{"compound": "TaSi2C3", "space_group": "P3m1", "method": "PET-OMat-S (machine-learned potential)", "ΔEf [eV per atom]": -0.1}
{"compound": "CoPtAl2", "space_group": "No. 123", "method": "RPBE", "remark": "doubtful: it includes the strain energy of another functional's geometry", "ΔEf [eV per atom]": -0.7}
{"compound": "Ga2YB3N6", "space_group": "No. 156", "method": "WC", "remark": "doubtful: it includes the strain energy of another functional's geometry", "ΔEf [eV per atom]": -0.4}
{"compound": "BaSrFe4Se6", "space_group": "No. 38", "system": "moments aligned ferromagnetically", "method": "GGA-PBEsol", "ΔEf [eV per atom]": -0.8}
{"compound": "GeSiCSn", "space_group": "No. 160", "method": "r²SCAN", "ΔEf [eV per atom]": 0.3}
{"compound": "ScBiO2Se", "space_group": "No. 107", "method": "MACE-MPA-0 (machine-learned potential)", "ΔEf [eV per atom]": -2.0}
{"compound": "AgTaP2", "space_group": "R-3m", "method": "GGA-PBEsol", "ΔEf [eV per atom]": -0.2}
{"compound": "Mg3MnNi2", "space_group": "No. 227", "method": "GGA-PBE", "ΔEf [eV per atom]": -0.2}